Computed values

At the M05 level, rhombohedral Na2InBiCl6 (sodium indium bismuth chloride) (R3, No. 146) (lattice parameters set to Na2InBiBr6 values) shows a calculated smallest direct gap of 4.936 eV.